Computed values

At the r²SCAN level, an Ag-on-Ga substitution (Ag_Ga) in monoclinic Ga2O3 (Ga site in a shell of 6 O, mean radius 2.00 Å, charge states 0 and -1 with net moments of 2 μB and 1 μB respectively) (remark: the host also self-traps holes; such values missed their lab check) shows a PL FWHM (0 K, hole capture, initial charge -1) of 0.47 eV. According to HSE06, N on O's site in monoclinic HfO2 (space group P21/c) (on the O site with 3 Hf neighbours at a mean 2.08 Å, net spin 1 μB at charge 0 and 0 μB at charge -1, in a metastable form at charge -1) (remark: one charge is never the lowest (negative U); such values missed their lab check) has a 0 K emission peak width (FWHM) for capture of a CBM electron by the 0 charge state of 0.53 eV. At the DD-r2SCAN level, a vacancy of N in wurtzite AlN (space group P63mc) (net spin 1 μB at charge +2 and 0 μB at charge +1) (remark: such values missed their lab check) shows a 0 K emission peak width (FWHM) for capture of a CBM electron by the +2 charge state of 0.54 eV. At the HISS level, Nb on Si's site in beta-Si3N4 (space group P63/m) (net spin 2 μB at charge -1 and 1 μB at charge -2) (remark: such values missed their lab check) shows a PL FWHM (0 K, hole capture, initial charge -2) of 0.65 eV. At the r²SCAN level, Mg on Si's site next to a vacancy of C in 4H-SiC (space group P63mc) (on the hexagonal site of C and the quasi-cubic site of Si, net spin 0 μB at charge 0 and 1 μB at charge -1) (remark: such values missed their lab check) shows a PL FWHM (0 K, hole capture, initial charge -1) of 0.37 eV. According to HISS, a Ga-on-Si substitution (Ga_Si) in alpha-quartz O2Si (space group P3_221, No. 154) (total magnetic moment 1 μB for q = 0 and 0 μB for q = -1) (remark: such values missed their lab check) has a 0 K emission peak width (FWHM) for capture of a CBM electron by the 0 charge state of 0.74 eV. According to HISS, Ir on In's site in zinc-blende InP (space group F-43m) (net spin 1 μB at charge +1 and 2 μB at charge 0) (remark: the spin is unsure; such values missed their lab check) has a 0 K emission peak width (FWHM) for capture of a CBM electron by the +1 charge state of 0.15 eV and a PL FWHM (0 K, hole capture, initial charge 0) of 0.15 eV. At the HISS level, a S–Sn defect pair (S_Si–Sn_Si) in diamond cubic Si (space group Fd-3m, No. 227) (total magnetic moment 0 μB for q = +2 and 1 μB for q = +1) (remark: such values missed their lab check) shows a 0 K emission peak width (FWHM) for capture of a CBM electron by the +2 charge state of 0.06 eV and a PL FWHM (0 K, hole capture, initial charge +1) of 0.07 eV. At the HSE06 level, a Pt-on-Hf substitution (Pt_Hf) in ordered Hf0.5Zr0.5O2 (space group Pc, No. 7) (total magnetic moment 0 μB for q = 0 and 1 μB for q = -1) (remark: such values missed their lab check) shows a 0 K emission peak width (FWHM) for capture of a CBM electron by the 0 charge state of 0.59 eV. According to HISS, Si on N's site in wurtzite GaN (space group P63mc) (net spin 0 μB at charge +3 and 1 μB at charge +2) (remark: it has rearranged away from the named sites; one charge is never the lowest (negative U); the same atoms are lower as another defect; such values missed their lab check) has a 0 K emission peak width (FWHM) for capture of a CBM electron by the +3 charge state of 0.39 eV and a PL FWHM (0 K, hole capture, initial charge +2) of 0.38 eV. At the HISS level, a Hg-on-Si substitution (Hg_Si) in zinc-blende Si0.5Ge0.5 (atomically ordered alloy, net magnetization 1 μB/cell (q = -1), 0 μB/cell (q = -2)) (remark: such values missed their lab check) shows a 0 K emission peak width (FWHM) for capture of a CBM electron by the -1 charge state of 0.13 eV and a PL FWHM (0 K, hole capture, initial charge -2) of 0.11 eV. According to HSE06, an O monovacancy (V_O) in zircon-type HfO4Si (total magnetic moment 0 μB for q = -2 and 1 μB for q = -3) (remark: the spin is unsure; such values missed their lab check) has a PL FWHM (0 K, hole capture, initial charge -3) of 0.55 eV. According to HISS, a Rh-on-Ga substitution (Rh_Ga) in GaInO4Zn (space group P2/m, No. 10) (ordered cation arrangement, net magnetization 1 μB (q = +1), 2 μB (q = 0)) (remark: such values missed their lab check) has a 0 K emission peak width (FWHM) for capture of a CBM electron by the +1 charge state of 0.57 eV. At the DD-r2SCAN level, an O monovacancy (V_O) in monoclinic O2Zr (space group P2_1/c, No. 14) (O site in a shell of 3 Zr, mean radius 2.09 Å, charge states +2 and +1 with net moments of 0 μB and 1 μB respectively) (remark: such values missed their lab check) shows a 0 K emission peak width (FWHM) for capture of a CBM electron by the +2 charge state of 0.52 eV. At the HSE06 level, the C interstitial (C_i) in alpha-Al2O3 (space group R-3c, No. 167) (M_tot = 0 μ_B at q = +4, M_tot = 1 μ_B at q = +3, metastable state at q = +4) (remark: the same atoms are lower as another defect; an unsure charge correction; such values missed their lab check) shows a 0 K emission peak width (FWHM) for capture of a CBM electron by the +4 charge state of 0.88 eV. According to r²SCAN, a vacancy of N in Si2N2O (space group Cmc21) (net spin 0 μB at charge -1 and 1 μB at charge -2) (remark: such values missed their lab check) has a PL FWHM (0 K, hole capture, initial charge -2) of 0.61 eV.